First-principles data

LDA predicts that YCoGa5 in P4/mmm has an atomic volume of 16.2 Å³ per atom.
HSE06 predicts that Cs4Na2PAs in P-6m2 (remark: doubtful: it relaxed to a cell whose proportions differ from the given one's by over 8%) has a calculated direct gap Eg,dir of 0.764 eV.
HSE06 predicts that Ca5NbO6 in C2/m (under uniaxial strain of +1.2% in the [100] direction) (remark: doubtful: this method may have relaxed the cell to another structure than the given one) has an electronic density of states near the Fermi level (within about 0.4 eV) of 0.211 states/eV per atom.
r2SCAN+SOC gives In2LuAlSe4S2 in P1 an atomic volume of 23.5 Å³ per atom.
ωB97X predicts that Sn2O3 (tin sesquioxide) in R-3 ((0001) biaxial strain, ε∥ = +2.4%, ε⊥ = 0) has a calculated band gap Eg of 7.48 eV.
r2SCAN predicts that ordered In0.5Al0.5Sb in R3m (remark: without LO-TO splitting) has a top zone-centre optical mode of 319 cm-1.
r2SCAN predicts that ordered InAs0.25P0.75 in Pm-3m (under uniaxial strain of +2% in the [110] direction) has a calculated band gap Eg of 0.00 eV.
PET-OMat-S (machine-learned potential) predicts that K2Na2OSe in P4mm (-0.8% biaxial strain in the (100) plane) has a strain energy of 0.533 meV/atom and an avg. in-plane stress (+ = tension) of -0.459 GPa.
PET-OMAD-S (machine-learned potential) predicts that HfPtPdZn in I-4m2 has a bulk modulus K of 174 GPa.
PBEsol predicts that Mo4Pt3Cu in Cmm2 (on the lattice of Mo4Pt3Ag) has an electron-phonon coupling strength λ of 0.409 and a mean free path of electrons at 300 K of 4.577 nm.
PBEsol gives Cs2MgI4 in I4/mmm a lowest optical-branch frequency at the BZ center (negative for an imaginary mode) of 33.12 cm-1, an orientationally averaged electronic relative permittivity εr,∞ of 3.521, a directionally averaged long-wavelength refractive index of 1.877 and a double refraction (ne − no) of -0.037.
PET-OMat-S (machine-learned potential) predicts that chalcopyrite ZnSiP2 in I-42d (-3% uniaxial strain along [110]) has an atomic volume of 19.0 Å³ per atom.